Computed values

1. Si-doped Σ27 (115)[1-10] symmetric tilt grain boundary in fcc Cu, areal solute density 1.0 atoms/nm²: PBEsol (remark: the same calculation in r2SCAN missed its lab check; may depend on the cell's size) ΔE_seg of the lowest-energy segregation site vs. the most stable bulk Cu site (negative = favourable) -0.13 eV